Within DFT-r2SCAN, interstitial Ba in organosilicate glass (SiCOH) with a CH3/Si ratio of 2/3 (charge +2, mean over cells) (remark: the glass is a bond-switching model; a saddle is unconfirmed) is found to have a Bader charge of Ba (at the transition state of migration) of 1.74 e, a net spin moment (at the transition state of migration) of 0 μB, a distance from Ba to its nearest atom (at the transition state of migration) of 2.62 Å and a strain energy of the glass (at the transition state of migration) of 1.26 eV.

Within DFT-r2SCAN, a single Ba impurity in OSG (SiCOH) with a CH3/Si ratio of 1 (charge 0, mean over cells' lowest sites) (remark: the glass is a bond-switching model) is found to have a Bader charge of Ba of 1.65 e and a net spin moment of 0 μB.

Within DFT-r2SCAN, an extra Ba atom in amorphous SiO2 (charge +2, mean over cells' lowest sites) (remark: a learned potential made the glass) is found to have a Bader charge of Ba of 1.74 e and a net spin moment of 0 μB.

Within DFT-r2SCAN, an Ba-atom interstitial in amorphous SiCN:H film material with hydrogen concentration of 39 at.% (charge +1, mean over cells' lowest sites) (remark: the glass is a bond-switching model; charge or spin leaves the guest in some cells) is found to have a Bader charge of Ba of 1.45 e and a net spin moment of 1 μB.